DFT results

Calculations on LaOsTe4Tm4 in I4/mmm with r2SCAN+rVV10 yield a formation energy from the elements of -1.2 eV atom⁻¹.
With r2SCAN+rVV10, we obtain for Hg3Se2 in R-3m a net magnetization of 0.0 Bohr magnetons per atom.
Calculations on LuN3Tc in Pnma with r2SCAN yield a shear modulus G of 127.3 GPa and a Young's modulus (Y) of 328 GPa.
Calculations on the (100) surface plane of ordered Sn0.125Ge0.875P2 in P2/m (another cut) with r2SCAN yield a surface formation energy of 0.0 J/m^2.
With r2SCAN, we obtain for Au2InLaO4 in R3 a formation energy from the elements of -1.7 eV atom⁻¹.
With r2SCAN+rVV10, we obtain for AlH4NNa4 in P3m1 a net magnetization of 0.0 Bohr magnetons per atom.
Calculations on AlLaSr in Cmcm with r2SCAN yield a calculated energy band gap of 0.0 eV.
With HSE06, we obtain for La2Re2O7 in Cmc21 a net magnetization of 0.0 Bohr magnetons per atom.